Simulation summary

With r2SCAN, we obtain for Rb5Fe2VO6 in I-42d a max. atomic spin moment ms of 3.470 μ_B.
With PBE, we obtain for La2Pd7Ni2Sb3 in Cmcm a max. atomic spin moment ms of 0.000 μ_B.
Calculations on NiO in R-3m with WC yield a max. atomic spin moment ms of 1.356 μ_B. Experiment gives it an ordered moment of 2 μB (rhombohedral, for Ni, neutron diffraction).
With PBE+U, we obtain for AgNiSi2O6 in C2/c a max. atomic spin moment ms of 1.820 μ_B.
With PBE+U, we obtain for Ni2S3O9 in P6_3/m a max. atomic spin moment ms of 1.750 μ_B.
With PBEsol, we obtain for Hf2ZrV2O10 in R3m a max. atomic spin moment ms of 1.099 μ_B.
With PBE+U, we obtain for NaSrMn2F7 in Imma a max. atomic spin moment ms of 4.670 μ_B.
Calculations on Sb2FeGaO6 in R3 with PBEsol+U yield a max. atomic spin moment ms of 4.171 μ_B.
Calculations on Ag4FeNi3O8 in C2/m with PBE+U yield a max. atomic spin moment ms of 4.190 μ_B.
Calculations on MnZnS2 in Cm (biaxially strained by +2% in the (010) plane) with PBEsol yield a max. atomic spin moment ms of 4.029 μ_B, an E_strain of 5.378 meV/atom and a ⟨σ∥⟩ (tension positive) of 2.292 GPa.
With PBEsol, we obtain for BaSrFeBiO6 in F-43m (remark: not the ground state) a max. atomic spin moment ms of 2.307 μ_B.
Calculations on Eu3AlP3 in Cmce with PBE+U yield a max. atomic spin moment ms of 6.730 μ_B.
Calculations on MnFeBr6 in R3 with LDA yield a max. atomic spin moment ms of 3.761 μ_B.
With AM05, we obtain for LiNiVO4 in Cmcm a max. atomic spin moment ms of 1.510 μ_B.
With LDA, we obtain for perovskite KCoF3 in Pm-3m (remark: not the ground state) a max. atomic spin moment ms of 2.553 μ_B. Experiment gives it an ordered moment of 3.3 μB (perovskite, for Co).
With PW91, we obtain for MnSe in P6_3/mmc a max. atomic spin moment ms of 3.787 μ_B.